Calculated properties

formula; case; theory; remark; result
gas-phase reaction ScCp2(NH2) → ScCp2 + NH2; -; PBE0-D3(BJ); not checked against measurements; "bond dissociation enthalpy at 298 K 376.1 kJ mol⁻¹; ΔS of reaction at T = 298 K and p = 1 bar 172 J/(mol K)"
organosilicate glass (SiCOH) with one methyl group to three Si (modelled as Si30C10O55H30); one HF molecule, at one cell's lowest site, centred 2.62 Å from the nearest atom of the undisturbed glass, closest contact H to O 1.67 Å; rev-vdW-DF2 on r²SCAN+rVV10 geometries; "not checked against measurements; the glass is a bond-switching model"; binding energy of the dissolved species in the host (free gas as zero, negative if bound) -0.50 eV